Computed values

InGaZnO4 in a low-density amorphous state at 4.75 g/cm³, O atom (bonded to 2 In, 1 Ga and 1 Zn; 2.34 Å from the defect) at an O vacancy (charge +2; the missing O was bonded to 1 In, 1 Ga and 1 Zn; nearest metals Zn at 1.7 Å, In at 2.3 Å, Ga at 2.3 Å, Ga at 3.3 Å and Zn at 3.5 Å) | r²SCAN (remark: not checked against measurements; a learned potential made the glass; without the cell's charged background, about 0.2 eV higher per unit of positive charge; with the core hole its sign may differ) | initial-state O 1s core-level binding energy shift relative to the O average in the defect-free film 0.56 eV | O 1s BE shift (initial state only, same atom, defective minus pristine) 0.28 eV